According to r2SCAN, Zr3Pd4Sb4 [P1] has a lattice parameter a of 4.194 Å, a b lattice parameter of 6.902 Å and a c of 7.987 Å.
At the HSE06 level, Ni substituting for Co in MoRuCoAl9 [R3] (1 in 4) (remark: doubtful: the cells may be in different spin or electronic states, so their differences needn't come from the stated change) shows a ΔE_sub of -1.06 eV.